DFT results

crystal, space group, theory, result
orthorhombic ordered FeTe0.75Se0.25, "Cmm2, No. 35", r²SCAN+rVV10, largest spin moment within a sphere 3.05 μB; best other order less best altermagnet -246 meV per magnetic atom
monoclinic Hg3UTe2Br6, "C2/m, No. 12", r²SCAN+U, site moments (U) 1.94 μB
La8Al2Ge, C2/m, DFT (r2SCAN), width of hyperbolic range 0.00 eV; mean interband ε2 from 800 to 2500 nm 47
trigonal ordered Rb0.5K0.5ZnP, "P-3m1, No. 164", r²SCAN+rVV10, energy above hull 0.0 meV/atom; cohesive energy 2.60 eV/atom; density 3.56 g/cm³
tetragonal AuAlAt4, "I-4, No. 82", r²SCAN+rVV10, energy above hull 54 meV/atom; density 7.32 g/cm³; formation energy with spin-orbit coupling -0.158 eV/atom
monoclinic Co5PtSe12, "C2/m, No. 12", r²SCAN+rVV10, mean Bader charge (Co) 0.53 e; mean Bader charge (Pt) 0.11 e; mean Bader charge (Se) -0.23 e
monoclinic Cs3GeAsSe5, "P2_1/c, No. 14", r²SCAN+rVV10, "band centre from the valence band top (filled shells, As 4s) -10.27 eV; electrons per atom (filled shells, As 4p) 2.9; electrons per atom (filled shells, Se 4p) 4.7; band centre from the valence band top (filled shells, Se 4p) -1.48 eV"
La4SiSe2S, P2/m, r²SCAN+rVV10, reflectance (450 nm) 25 %; reflectance (550 nm) 25 %; reflectance (633 nm) 28 %; reflectance (650 nm) 29 %
orthorhombic Co2Pt, "Cmcm, No. 63", DFT (r2SCAN), mean Bader charge (Co) 0.35 e; mean Bader charge (Pt) -0.70 e
monoclinic Na2Tl2OsO6, "C2/m, No. 12", hybrid DFT (HSE06), calculated band gap 0.3 eV
hexagonal YbCuSi, "P6_3/mmc, No. 194", DFT (r2SCAN), plasma frequency 3.32 eV; rms Fermi velocity 2.01 ×10⁵ m/s; resistivity times mean free path 16.5 ×10⁻¹⁶ Ω m²; lowest plasma frequency 0.91 eV; highest plasma frequency 4.02 eV; resistivity times mean free path along best axis 12.0 ×10⁻¹⁶ Ω m²
trigonal Gd2H2IBr3, "P3m1, No. 156", r²SCAN+rVV10, hole mass (in the ab plane) 1.5 m_e
K5VO4F2, Amm2, hybrid DFT (HSE06), calculated band gap 5.6 eV
monoclinic SrCuSn4, "P2_1/m, No. 11", DFT (r2SCAN), colour CIELAB (L*) 87; colour CIELAB (a*) 0.00; colour CIELAB (b*) 1; colour CIELAB (C*) 1
rhombohedral CaHf4S8, "R-3m, No. 166", DFT (r2SCAN), permittivity at 633 nm (ε1) 4.7; permittivity at 633 nm (ε2) 0.18
trigonal Fe2Co, "P-3m1, No. 164", DFT (r2SCAN), shear modulus 104 GPa; Young's modulus 265 GPa; Poisson ratio 0.28; density 8.24 g/cm³; hydrostatic bulk modulus 197 GPa; universal anisotropy index 0.51